When monoclinic InAlTe₃ (space group Cc) is calculated with r2SCAN meta-GGA, the mass density is 4.97 g/cm3, the energy relative to competing phases is 3 meV per atom and the E_coh is 3.07 eV/atom.
When orthorhombic Pr₃GaSi₃ (space group Imm2) is calculated with r2SCAN meta-GGA, the mass density is 5.82 g/cm3, the energy relative to competing phases is 5 meV per atom and the D(EF) is 0.43 per eV per atom.
We ran r2SCAN+rVV10 on BaNiGe (space group Pnma) and found that its mass density is 6.02 g/cm3, its energy relative to competing phases is -36 meV per atom, its E_coh is 4.28 eV/atom and its D(EF) is 0.62 per eV per atom.
When VO2(B) (space group C2/m) is calculated with r2SCAN+U, the mass density is 4.03 g/cm3, the energy relative to competing phases is 8 meV per atom and the D(EF) is 0.25 per eV per atom. Measurements on it find a density of 4.05 g/cm³ (VO2(B)).
When tetragonal Co₄Zn (space group I4/m) is calculated with r2SCAN meta-GGA, the mass density is 8.89 g/cm3, the energy relative to competing phases is 63 meV per atom and the E_coh is 4.04 eV/atom.
When orthorhombic Ti₂Pd₃ (space group Cmcm) is calculated with DFT (PBEsol), the mass density is 9.15 g/cm3, the energy relative to competing phases is 6 meV per atom and the D(EF) is 0.76 per eV per atom.
We ran r2SCAN meta-GGA on Cu2TcBr6 (space group P21/c) and found that its mass density is 5.07 g/cm3, its energy relative to competing phases is 6 meV per atom and its E_coh is 2.94 eV/atom.
We ran r2SCAN meta-GGA on CdSnGeAsP (space group P1) and found that its mass density is 5.63 g/cm3, its energy relative to competing phases is 99 meV per atom and its E_coh is 2.95 eV/atom.
When orthorhombic Ca₂Cu₂Si₃ (space group Cmcm) is calculated with r2SCAN meta-GGA, the mass density is 3.87 g/cm3, the energy relative to competing phases is 63 meV per atom, the E_coh is 4.14 eV/atom and the D(EF) is 0.28 per eV per atom.
When Ca3Zn4Ge4 (space group Immm) is calculated with r2SCAN meta-GGA, the mass density is 5.21 g/cm3, the energy relative to competing phases is 21 meV per atom, the E_coh is 3.01 eV/atom and the D(EF) is 0.15 per eV per atom.
When rhombohedral Ni₂MnTi₃(AsO₄)₆ (space group R3) is calculated with r2SCAN+U, the mass density is 3.99 g/cm3 and the energy relative to competing phases is 47 meV per atom.
When Ca2AuCd5 (space group Amm2) (no spin) is calculated with r2SCAN meta-GGA, the mass density is 7.26 g/cm3, the E_coh is 2.00 eV/atom and the D(EF) is 0.392 per eV per atom.
We ran r2SCAN meta-GGA on defect chalcopyrite CdGa₂Se₄ (space group I4̄) and found that its mass density is 5.16 g/cm3, its energy relative to competing phases is -19 meV per atom and its E_coh is 3.16 eV/atom. In experiments on it, the density is 5.32 g/cm³ (defect chalcopyrite).
When orthorhombic Dy₃NiSn₃ (space group Imm2) is calculated with r2SCAN meta-GGA, the mass density is 8.50 g/cm3, the energy relative to competing phases is 94 meV per atom and the D(EF) is 0.72 per eV per atom.
We ran DFT (PBEsol) on orthorhombic Sr₃Ag₁₁ (space group Immm) and found that its mass density is 7.86 g/cm3, its energy relative to competing phases is 31 meV per atom and its D(EF) is 0.32 per eV per atom.
When rhombohedral Ir₃S₈ (space group R3̄) is calculated with DFT (PBEsol), the mass density is 7.78 g/cm3, the energy relative to competing phases is -30 meV per atom and the D(EF) is 0.29 per eV per atom.